Calculated properties

formula; system; functional; remark; Br 3d5/2 BE shift (after adding the work function of the surface without adsorbates, reference: Br attached to Si in SiBr4 vapor) [eV]; core-hole screening part of the Br 3d5/2 CLS relative to Br bonded to Si in an isolated SiBr4 molecule, with the pre-adsorption surface work function added to the binding energy [eV]
clean (010)-oriented NiSi surface (Pnma convention, b shorter than a and c); "Br atom (bonded to Si; one of 3 alike) of intact adsorbed SiBr4, surface coverage 0.89 nm⁻²"; r2SCAN ΔSCF on r2SCAN+rVV10 geometries; "not checked against measurements; the thin slab distorts; the surface is metastable, as it has a lower form; at best metastable, as a reacted form is lower; a charge-transfer final state, so the main line may lie higher"; -1.20; -1.93